AuBaLaTe3 (Cmcm, No. 63) / SevenNet-0 (machine-learned potential) / bulk modulus: 28 GPa
NbRh8 (I4/mmm, No. 139) / PET-OMat-S (machine-learned potential) / bulk modulus: 236 GPa
Br6GaRb (P1, No. 1) / GGA-PBEsol / elastic Debye temperature: 82.82 K
CoPt7 (Fm-3m, No. 225), magnetic moments reversed on every other (001) plane / TM (remark: doubtful) / magnetic moment: 0.00 μB per atom